Al6Se5S in P3m1, -3% (0001) biaxial strain by PBEsol+D3 → electron band mass 0.55 m_0
Hf2TaPtS8 in P3m1 by r²SCAN+rVV10 → E_f -1.4 eV atom⁻¹